Q: What does r2SCAN meta-GGA give for SnGe₂S₆ (space group No. 5)?
A: The average distance from S to its 2 nearest neighbors is 2.295 angstrom.

Q: What does DFT (PBE) give for CaIrS₂O (space group No. 63)?
A: The average distance from S to its 2 nearest neighbors is 2.357 angstrom.

Q: What does DFT (PBEsol) give for BPS₃O (space group No. 1)?
A: The average distance from S to its 2 nearest neighbors is 1.995 angstrom.

Task: estimate the PBE+D3(BJ) result for Ta₂SeS₄ (space group No. 12).
Answer: average distance from S to its 2 nearest neighbors 2.436 angstrom and average distance from Se to its 2 nearest neighbors 2.532 angstrom